A-type scandium sesquioxide | PBE | ε(0) 31 [experimental value: Sc2O3 (Ia-3): static permittivity 14.5]
tetragonal La2CoO4 (I4/mmm) | PBE | D_calc 7.082 g/cc | mean distance to the closest neighbouring atom 2.150 Å | lattice constant a 3.828 Å | lattice constant c 12.83 Å | average of the 6 shortest interatomic distances from the Co site 2.045 Å
trigonal Ru2PtNi (#156), (0001) biaxial strain, ε = -1.5% | LDA (remark: doubtful: the average over energy may be far from the value at the Fermi level itself, and can even change the other way) | electronic DOS in a window of about ±0.2 eV centered on the Fermi energy 1.301 states/eV per atom
spinel iron diindium tetrasulfide, ε_[001] = +1.2%, uniaxial | PBEsol | total magnetic moment per atom 0.6 μB per atom
trigonal CaCd2AsBi (#156) | LDA | calculated band-gap energy 0.0 eV
InBSb2 (R3m), at 3 GPa | PBE | electronic DOS in a window of about ±0.2 eV centered on the Fermi energy 0.195 states/eV per atom | average Fermi velocity 4.405 10⁵ m/s
tetragonal YGaN2 (#141), lattice fixed to that of YScN2 | PBE | mean distance to the closest neighbouring atom 2.237 Å | average of the 6 shortest interatomic distances from the Ga site 2.313 Å
rock-salt strontium monotelluride | PET-OMat-S (machine-learned potential) (remark: without LO-TO splitting) | highest phonon wavenumber at q = 0 (without LO–TO splitting) 110 cm-1